Compound	Case	Functional	Remark	Quadrupole coupling C_Q of ¹⁷O [MHz]	Field-gradient asymmetry η
amorphous InGaZnO4 (cooled at 3 K/ps)	O atom (bonded to 1 In, 2 Ga and 1 Zn; 3.17 Å from the defect) at an O vacancy holding one H (charge -1; as H on metal; the missing O was bonded to 2 In and 1 Ga; nearest metals Ga at 1.5 Å, In at 1.8 Å, In at 2.3 Å, Zn at 3.1 Å and Zn at 3.2 Å)	DFT (r2SCAN)	such values missed their lab check; a learned potential made the glass; it may ionize in a larger cell; metals trap two of the electrons, and in HSE06 such forms are almost never as stable as charge +1	1.68	0.47